r2SCAN+rVV10 run on clean (110)-oriented RuAl surface, surface Ru atom (bonded to 6 Al and 4 Ru, and to F of the adsorbate; level with the adsorbate-free surface's top heavy atom; one of 2 alike) beside reacted SF6 (split into F3S (on Ru), 2 × F (on Al and Ru) and F (on Al)), surface coverage 1.00 nm⁻² (remark: other products may be lower) finished: shortest bond length Ru-Al = 2.50 Å, longest bond length Ru-Al = 2.69 Å, shortest bond length Ru-Ru = 2.95 Å, longest bond length Ru-Ru = 3.05 Å, bond length Ru-F (to the adsorbate) = 2.30 Å